Calculated properties

- HfZrNi2Al2 (Amm2): PBEsol longest Zr–X distance (X = first-shell neighbor) 2.994 Å